At the r²SCAN level, CoNb₂B₂ (P4/mbm, tetragonal) shows a shear modulus of 174 GPa and a Young's modulus of 425 GPa.